First-principles data

Q: What does GFN1-xTB (tight binding) give for SiC (#194)?
A: The ΔE (vs. P63mc phase) is 846.8 meV/atom.